First-principles data

formula	symmetry	case	method	remark	result
MnNiP	P4/nmm	-	r2SCAN	-	unit-cell edge length a 3.577 angstrom; unit cell dimension c 5.854 angstrom; volumetric mass density 6.413 g/cm3; average nearest-neighbor distance ⟨d$_{NN}$⟩ 2.339 angstrom; shortest interatomic distance 2.306 angstrom
NiAs-type AlAs	P63/mmc	Bi substituting for Al, 4.17% Bi	r2SCAN	-	electronic density of states near the Fermi level (within about 0.4 eV) 0.177 states/eV per atom
YNi$_2$Cu$_4$ intermetallic	-	(101) film, about 8 Å thick (on the ordered crystal's own axes), with Au for the outermost Cu	rev-vdW-DF2	-	electronic density of states near the Fermi level (within about 0.2 eV) 0.647 states/eV per atom
orthorhombic CrIr$_5$ intermetallic	Cmmm	(010) facet, 5.7 Å film	r2SCAN	doubtful	workfunction 5.23 eV
ZrRhCuIn intermetallic	-	(110) film, about 9 Å thick, with Au for the outermost Cu	HSE06	-	workfunction 4.13 eV
cubic cadmium oxide (CdO)	Pm$\bar{3}$n	(111) facet, 3.6 Å film	PBEsol	-	VBM depth below vacuum 6.03 eV
hexagonal Mg$_3$RuPd$_2$Sn$_3$ intermetallic	P$\bar{6}$2m	(10$\bar{1}$0) facet, 19.7 Å film	r2SCAN	-	average nearest-neighbor distance ⟨d$_{NN}$⟩ 2.748 angstrom; vertical distance between the film's topmost and bottommost nuclei 18.15 angstrom; shortest interatomic distance 2.676 angstrom
YNiO3	Pnma	(100) surface, 11.0 Å film	r2SCAN+rVV10	-	workfunction 5.69 eV
triclinic tin zinc oxide (SnZnO$_2$)	P$\bar{1}$	(001) facet, 22.2 Å film	LDA	-	calculated bandgap 1.57 eV
V2W	P63/mmc	(10-10) surface, 12.7 Å film	HSE12	-	calculated bandgap 0.00 eV
rhombohedral Hf1 S3 Se3 Zr2	R3	-	rVV10	-	heat of formation -1.50 eV atom⁻¹
Ge1 S2 Sc3	-	(001) film, about 11 Å thick ({110} on the underlying cubic axes), with Ga for the outermost Sc	TM	-	electronic density of states near the Fermi level (within about 0.2 eV) 0.345 states/eV per atom
tetragonal calcium palladium nitride (Ca$_4$Pd$_2$N)	I4/mmm	(100) facet, 9.3 Å film	r2SCAN	doubtful: it includes the strain energy of another functional's geometry	surface energy γ 0.65 J m⁻²
trigonal Hf1 S1 Te1	P3m1	sheet, 1 layer	TM	doubtful: it includes the strain energy of another functional's geometry	heat of formation -1.21 eV atom⁻¹
AsO	P-1	-	rVV10	-	volumetric mass density 4.734 g/cm3; average nearest-neighbor distance ⟨d$_{NN}$⟩ 1.901 angstrom; mean interatomic distance between oxygen and its 2 nearest neighbouring atoms 1.901 angstrom
cubic lithium hexafluorophosphate (LiPF$_6$)	Fm$\bar{3}$m	(001) facet, 14.6 Å film	EV93	-	VBM depth below vacuum 9.31 eV